Relaxed structures from a DFT study of CH3CHI adsorbed on Mo(110) precovered with 10.7 O per nm²

They can include metastable forms and reference structures, such as a clean host or a free molecule. Learned potentials proposed many of the starting structures, and made any amorphous part.

A slab (C2H4IMo64O12), relaxed in rev-vdW-DF2 with the first 32 atoms held:
83
Lattice="10.9074 0 0 -3.6358 10.2836 0 0 0 25" pbc="T T F"
Mo 0 0 6
Mo 2.727 0 6
Mo 5.454 0 6
Mo 8.181 0 6
Mo -0.909 2.571 6
Mo 1.818 2.571 6
Mo 4.545 2.571 6
Mo 7.272 2.571 6
Mo -1.818 5.142 6
Mo 0.909 5.142 6
Mo 3.636 5.142 6
Mo 6.363 5.142 6
Mo -2.727 7.713 6
Mo 0 7.713 6
Mo 2.727 7.713 6
Mo 5.454 7.713 6
Mo 0.909 1.285 8.226
Mo 3.636 1.285 8.226
Mo 6.363 1.285 8.226
Mo 9.089 1.285 8.226
Mo 0 3.856 8.226
Mo 2.727 3.856 8.226
Mo 5.454 3.856 8.226
Mo 8.181 3.856 8.226
Mo -0.909 6.427 8.226
Mo 1.818 6.427 8.226
Mo 4.545 6.427 8.226
Mo 7.272 6.427 8.226
Mo -1.818 8.998 8.226
Mo 0.909 8.998 8.226
Mo 3.636 8.998 8.226
Mo 6.363 8.998 8.226
Mo -0.879 2.518 10.444
Mo 4.558 2.55 10.447
Mo 7.302 2.49 10.441
Mo 1.796 2.618 10.446
Mo 2.703 0.062 10.494
Mo -1.767 5.1 10.502
Mo 3.635 5.127 10.46
Mo 6.379 5.059 10.454
Mo 0.896 5.173 10.486
Mo 5.484 7.636 10.464
Mo -2.705 7.674 10.457
Mo 2.731 7.713 10.456
Mo -0.023 7.75 10.505
Mo -3.586 10.235 10.476
Mo 4.576 10.208 10.464
Mo 1.817 10.264 10.473
Mo 3.671 1.413 12.628
Mo 2.84 3.949 12.621
Mo 9.224 0.912 12.658
Mo 6.448 1.213 12.71
Mo 0.869 1.675 12.716
Mo 8.351 3.463 12.656
Mo 5.603 3.775 12.659
Mo 7.393 6.066 12.653
Mo 4.65 6.329 12.73
Mo 1.919 6.554 12.677
Mo 6.522 8.626 12.681
Mo 3.765 8.888 12.723
Mo 0.926 9.116 12.685
Mo -0.036 4.257 12.822
Mo -1.025 6.838 12.845
Mo -1.788 9.339 12.856
O 10.856 0.019 13.678
O -0.861 2.61 13.683
O 8.941 5.125 13.724
O 4.966 0.453 13.847
O 8.184 7.662 13.762
O 7.78 0.245 13.909
O 6.861 2.823 13.895
O 5.949 5.326 13.906
O 3.163 5.478 13.881
O 0.43 5.891 13.88
O 5.081 7.94 13.932
O 2.217 8.188 13.895
C -1.361 9.691 15.033
I 2.37 1.76 15.182
H -2.371 9.609 15.47
H 0.709 9.341 15.682
H -0.448 8.017 15.914
C -0.328 9.117 15.962
H -0.492 9.408 17.012

A slab (C2H4IMo64O12), relaxed in rev-vdW-DF2 with the first 32 atoms held:
83
Lattice="10.9074 0 0 -3.6358 10.2836 0 0 0 25" pbc="T T F"
Mo 0 0 6
Mo 2.727 0 6
Mo 5.454 0 6
Mo 8.181 0 6
Mo -0.909 2.571 6
Mo 1.818 2.571 6
Mo 4.545 2.571 6
Mo 7.272 2.571 6
Mo -1.818 5.142 6
Mo 0.909 5.142 6
Mo 3.636 5.142 6
Mo 6.363 5.142 6
Mo -2.727 7.713 6
Mo 0 7.713 6
Mo 2.727 7.713 6
Mo 5.454 7.713 6
Mo 0.909 1.285 8.226
Mo 3.636 1.285 8.226
Mo 6.363 1.285 8.226
Mo 9.089 1.285 8.226
Mo 0 3.856 8.226
Mo 2.727 3.856 8.226
Mo 5.454 3.856 8.226
Mo 8.181 3.856 8.226
Mo -0.909 6.427 8.226
Mo 1.818 6.427 8.226
Mo 4.545 6.427 8.226
Mo 7.272 6.427 8.226
Mo -1.818 8.998 8.226
Mo 0.909 8.998 8.226
Mo 3.636 8.998 8.226
Mo 6.363 8.998 8.226
Mo 2.751 7.695 10.447
Mo -3.602 10.259 10.422
Mo 1.866 2.536 10.5
Mo 4.583 2.54 10.495
Mo 10.004 2.55 10.465
Mo 7.283 2.557 10.473
Mo -1.803 5.132 10.468
Mo 0.923 5.129 10.473
Mo 3.665 5.129 10.467
Mo 6.383 5.135 10.479
Mo -2.709 7.696 10.47
Mo 0.014 7.713 10.461
Mo 5.483 7.706 10.469
Mo -0.87 10.263 10.477
Mo 1.832 10.272 10.461
Mo 4.547 10.271 10.461
Mo 1.025 1.244 12.639
Mo 9.318 1.274 12.632
Mo 3.68 8.991 12.617
Mo 6.521 1.218 12.745
Mo 0.11 3.803 12.721
Mo 2.854 3.781 12.715
Mo 5.579 3.817 12.718
Mo 8.288 3.821 12.724
Mo -0.874 6.348 12.716
Mo 1.85 6.305 12.655
Mo 4.538 6.387 12.731
Mo 7.324 6.352 12.721
Mo 0.974 8.843 12.651
Mo -1.816 8.957 12.718
Mo 6.387 8.982 12.655
Mo 3.836 1.192 12.831
O 4.977 8.055 13.826
O 2.248 0.316 13.887
O 1.423 2.838 13.872
O 9.616 2.823 13.891
O 4.155 2.897 13.919
O 6.899 2.864 13.909
O 0.475 5.448 13.897
O 8.636 5.441 13.929
O 3.137 5.458 13.901
O 5.882 5.466 13.902
O -0.445 7.999 13.858
O 7.664 8.073 13.878
C 7.097 0.129 14.603
H 3.547 9.302 14.717
I 4.927 0.142 15.293
H 9.035 0.543 15.415
C 7.978 0.728 15.686
H 7.839 1.812 15.772
H 7.82 0.247 16.664

A slab (C2H4IMo64O12), relaxed in rev-vdW-DF2 with the first 32 atoms held:
83
Lattice="10.9074 0 0 -3.6358 10.2836 0 0 0 25" pbc="T T F"
Mo 0 0 6
Mo 2.727 0 6
Mo 5.454 0 6
Mo 8.181 0 6
Mo -0.909 2.571 6
Mo 1.818 2.571 6
Mo 4.545 2.571 6
Mo 7.272 2.571 6
Mo -1.818 5.142 6
Mo 0.909 5.142 6
Mo 3.636 5.142 6
Mo 6.363 5.142 6
Mo -2.727 7.713 6
Mo 0 7.713 6
Mo 2.727 7.713 6
Mo 5.454 7.713 6
Mo 0.909 1.285 8.226
Mo 3.636 1.285 8.226
Mo 6.363 1.285 8.226
Mo 9.089 1.285 8.226
Mo 0 3.856 8.226
Mo 2.727 3.856 8.226
Mo 5.454 3.856 8.226
Mo 8.181 3.856 8.226
Mo -0.909 6.427 8.226
Mo 1.818 6.427 8.226
Mo 4.545 6.427 8.226
Mo 7.272 6.427 8.226
Mo -1.818 8.998 8.226
Mo 0.909 8.998 8.226
Mo 3.636 8.998 8.226
Mo 6.363 8.998 8.226
Mo 5.464 7.685 10.446
Mo -3.612 10.262 10.449
Mo 2.74 0.001 10.488
Mo -0.857 2.534 10.476
Mo 7.31 2.55 10.485
Mo 1.844 2.55 10.46
Mo 4.573 2.556 10.468
Mo -1.767 5.103 10.474
Mo 0.919 5.141 10.457
Mo 3.647 5.129 10.472
Mo 6.401 5.125 10.468
Mo -2.701 7.694 10.452
Mo 0.016 7.709 10.451
Mo 2.724 7.713 10.476
Mo 1.834 10.279 10.485
Mo 4.575 10.258 10.48
Mo 2.849 3.891 12.633
Mo 7.328 6.306 12.642
Mo -1.799 8.912 12.588
Mo 9.199 1.149 12.706
Mo 6.466 1.229 12.723
Mo 8.326 3.733 12.717
Mo 0.175 3.793 12.716
Mo 5.593 3.817 12.706
Mo -0.897 6.414 12.721
Mo 1.864 6.434 12.715
Mo 4.617 6.368 12.71
Mo 6.422 8.817 12.696
Mo 3.71 8.918 12.706
Mo 0.912 9.032 12.743
Mo 1.014 1.273 12.777
Mo 3.672 1.333 12.771
O 10.574 0.106 13.827
O 7.79 0.282 13.884
O 5.036 0.382 13.906
O 9.703 2.788 13.863
O 6.89 2.877 13.9
O 4.161 3.02 13.869
O 0.462 5.402 13.865
O 8.63 5.432 13.876
O 3.173 5.472 13.88
O 5.962 5.461 13.882
O 5.051 7.982 13.91
O 2.269 8.083 13.893
C -0.571 8.081 14.177
H -1.508 8.702 14.48
I 2.155 1.191 15.288
H 0.84 7.114 15.536
C -0.084 7.701 15.561
H -0.858 7.11 16.081
H 0.107 8.614 16.151

A slab (C2H4IMo64O12), relaxed in rev-vdW-DF2 with the first 32 atoms held:
83
Lattice="10.9074 0 0 -3.6358 10.2836 0 0 0 25" pbc="T T F"
Mo 0 0 6
Mo 2.727 0 6
Mo 5.454 0 6
Mo 8.181 0 6
Mo -0.909 2.571 6
Mo 1.818 2.571 6
Mo 4.545 2.571 6
Mo 7.272 2.571 6
Mo -1.818 5.142 6
Mo 0.909 5.142 6
Mo 3.636 5.142 6
Mo 6.363 5.142 6
Mo -2.727 7.713 6
Mo 0 7.713 6
Mo 2.727 7.713 6
Mo 5.454 7.713 6
Mo 0.909 1.285 8.226
Mo 3.636 1.285 8.226
Mo 6.363 1.285 8.226
Mo 9.089 1.285 8.226
Mo 0 3.856 8.226
Mo 2.727 3.856 8.226
Mo 5.454 3.856 8.226
Mo 8.181 3.856 8.226
Mo -0.909 6.427 8.226
Mo 1.818 6.427 8.226
Mo 4.545 6.427 8.226
Mo 7.272 6.427 8.226
Mo -1.818 8.998 8.226
Mo 0.909 8.998 8.226
Mo 3.636 8.998 8.226
Mo 6.363 8.998 8.226
Mo 5.464 7.686 10.446
Mo -3.612 10.262 10.449
Mo 2.74 0.001 10.488
Mo -0.857 2.534 10.476
Mo 7.31 2.55 10.485
Mo 1.844 2.55 10.46
Mo 4.573 2.556 10.468
Mo -1.767 5.103 10.474
Mo 0.919 5.141 10.457
Mo 3.647 5.129 10.472
Mo 6.401 5.125 10.468
Mo -2.701 7.695 10.452
Mo 0.016 7.709 10.451
Mo 2.724 7.713 10.476
Mo 1.835 10.279 10.485
Mo 4.575 10.258 10.48
Mo 2.849 3.891 12.633
Mo 7.328 6.306 12.641
Mo -1.799 8.912 12.588
Mo 9.199 1.149 12.706
Mo 6.467 1.229 12.723
Mo 8.326 3.733 12.718
Mo 0.175 3.793 12.716
Mo 5.592 3.817 12.706
Mo -0.897 6.414 12.722
Mo 1.864 6.434 12.715
Mo 4.617 6.368 12.71
Mo 6.422 8.817 12.697
Mo 3.71 8.918 12.706
Mo 0.913 9.032 12.742
Mo 1.014 1.273 12.778
Mo 3.672 1.333 12.771
O 10.574 0.106 13.827
O 7.79 0.282 13.884
O 5.035 0.383 13.905
O 9.703 2.788 13.863
O 6.89 2.876 13.9
O 4.161 3.019 13.868
O 0.462 5.401 13.864
O 8.63 5.432 13.875
O 3.173 5.472 13.88
O 5.962 5.462 13.882
O 5.051 7.982 13.91
O 2.27 8.083 13.893
C -0.569 8.083 14.177
H -1.501 8.71 14.483
I 2.155 1.192 15.289
H 0.842 7.112 15.533
C -0.082 7.699 15.561
H -0.854 7.107 16.081
H 0.109 8.611 16.152

A slab (Mo64O12), relaxed in rev-vdW-DF2 with the first 32 atoms held:
76
Lattice="10.9074 0 0 -3.6358 10.2836 0 0 0 25" pbc="T T F"
Mo 0 0 6
Mo 2.727 0 6
Mo 5.454 0 6
Mo 8.181 0 6
Mo -0.909 2.571 6
Mo 1.818 2.571 6
Mo 4.545 2.571 6
Mo 7.272 2.571 6
Mo -1.818 5.142 6
Mo 0.909 5.142 6
Mo 3.636 5.142 6
Mo 6.363 5.142 6
Mo -2.727 7.713 6
Mo 0 7.713 6
Mo 2.727 7.713 6
Mo 5.454 7.713 6
Mo 0.909 1.285 8.226
Mo 3.636 1.285 8.226
Mo 6.363 1.285 8.226
Mo 9.089 1.285 8.226
Mo 0 3.856 8.226
Mo 2.727 3.856 8.226
Mo 5.454 3.856 8.226
Mo 8.181 3.856 8.226
Mo -0.909 6.427 8.226
Mo 1.818 6.427 8.226
Mo 4.545 6.427 8.226
Mo 7.272 6.427 8.226
Mo -1.818 8.998 8.226
Mo 0.909 8.998 8.226
Mo 3.636 8.998 8.226
Mo 6.363 8.998 8.226
Mo -3.605 10.256 10.442
Mo 1.838 10.262 10.415
Mo 4.563 10.262 10.448
Mo 1.852 2.543 10.5
Mo 4.578 2.542 10.475
Mo 7.293 2.542 10.481
Mo 10.005 2.547 10.476
Mo -1.808 5.133 10.483
Mo 0.921 5.131 10.479
Mo 3.668 5.126 10.479
Mo 6.38 5.131 10.487
Mo -2.71 7.702 10.479
Mo 0.014 7.711 10.474
Mo 2.755 7.696 10.458
Mo 5.493 7.7 10.475
Mo -0.872 10.26 10.466
Mo 0.975 8.884 12.648
Mo 3.621 8.986 12.584
Mo 1.03 1.243 12.654
Mo 3.861 1.166 12.707
Mo 6.489 1.212 12.655
Mo 9.305 1.278 12.656
Mo 0.114 3.809 12.729
Mo 2.863 3.786 12.727
Mo 5.578 3.816 12.732
Mo 8.299 3.829 12.74
Mo 1.845 6.303 12.662
Mo -0.872 6.357 12.729
Mo 7.311 6.359 12.735
Mo 6.347 8.995 12.68
Mo 4.529 6.392 12.756
Mo -1.827 8.961 12.754
O 2.37 0.32 13.837
O 4.885 8.116 13.841
O 1.434 2.83 13.867
O 4.185 2.806 13.877
O 6.922 2.751 13.859
O 9.628 2.819 13.899
O 0.472 5.447 13.906
O 3.134 5.449 13.915
O 8.631 5.448 13.936
O 5.878 5.453 13.916
O -0.375 8.036 13.861
O 7.646 8.078 13.886
